Calculated properties

At the PET-OMat-S (machine-learned potential) level, La<sub>2</sub>CuZnAl<sub>6</sub> (P4mm, no. 99) shows a formation energy from the elements of -0.47 eV atom⁻¹.
According to PET-MAD-S 1.6 (machine-learned potential), Hg<sub>8</sub>SeTe<sub>7</sub> (P-42m, no. 111) has a formation energy from the elements of -0.21 eV atom⁻¹.
According to r2SCAN meta-GGA, ScInSSe (R3m, no. 160) has a formation energy from the elements of -1.43 eV atom⁻¹.
At the DFT-LDA level, Na<sub>2</sub>Ga<sub>2</sub>S<sub>3</sub>Se (C2, no. 5) shows a formation energy from the elements of -0.98 eV atom⁻¹.
According to DFT (PBEsol), CrPt<sub>5</sub> (P-62m, no. 189) (remark: not the ground state) has a formation energy from the elements of -0.08 eV atom⁻¹.
According to PET-OMat-S (machine-learned potential), In3GaSbAs3 (R3m) has a formation energy from the elements of -0.22 eV atom⁻¹.
At the PET-OMat-S (machine-learned potential) level, Hf<sub>2</sub>ScMn<sub>3</sub>Ge<sub>3</sub> (Amm2, no. 38) shows a formation energy from the elements of -0.56 eV atom⁻¹.
At the WC level, Sn<sub>3</sub>PO<sub>4</sub>F<sub>3</sub> (R3, no. 146) shows a formation energy from the elements of -2.04 eV atom⁻¹.